Crystal & Case & Method & Remark & Result \\
\hline
m-hafnium oxide & copper-for-hafnium substitution, μ_tot(q = -2) = 1 μB, μ_tot(q = -3) = 0 μB & DD-r2SCAN & such values missed their lab check & ΔE_rel at q = -2, initial geometry q = -3 1.12 eV; Huang–Rhys factor in charge state -2, starting from the geometry of charge state -3 25; effective vibrational quantum ħΩ at charge -2 along the generalized coordinate Q between charge states -2 and -3 38 meV; ΔE_rel at q = -3, initial geometry q = -2 1.13 eV; Huang–Rhys factor in charge state -3, starting from the geometry of charge state -2 28; effective vibrational quantum ħΩ at charge -3 along the generalized coordinate Q between charge states -2 and -3 34 meV \\
low quartz (silica) & complex of a vacant oxygen site and a tin-for-silicon substitution, μ_tot(q = -1) = 1 μB, μ_tot(q = -2) = 0 μB & DD-r2SCAN & the same atoms are lower as another defect; such values missed their lab check & ΔE_rel at q = -1, initial geometry q = -2 1.37 eV; Huang–Rhys factor in charge state -1, starting from the geometry of charge state -2 52; effective vibrational quantum ħΩ at charge -1 along the generalized coordinate Q between charge states -1 and -2 21 meV; ΔE_rel at q = -2, initial geometry q = -1 1.44 eV; Huang–Rhys factor in charge state -2, starting from the geometry of charge state -1 49; effective vibrational quantum ħΩ at charge -2 along the generalized coordinate Q between charge states -1 and -2 24 meV \\